Task: estimate the LDA result for SrPbH₆ (R3̄, No. 148) (remark: doubtful).
Answer: N(E) within ~0.2 eV of E_F 0.089 states/eV per atom, stiffness matrix element C11 79.73 GPa, stiffness matrix element C12 23.23 GPa, stiffness matrix element C13 9.62 GPa, stiffness matrix element C33 139.7 GPa and stiffness matrix element C44 -6.61 GPa

Task: estimate the PBEsol result for CuScSeTe (R3m, No. 160) (remark: doubtful: the gap is so narrow that the bands may be crossed or inverted).
Answer: calculated bandgap energy 0.1 eV